Calculated properties

* B2 CsCl: HSE06 computed band gap 6.53 eV [expt.: band gap = 8.3 eV (CsCl type, mostly low-temperature values)]
* Sc5SnS4 (R-3m, No. 166): PBE bulk modulus 90 GPa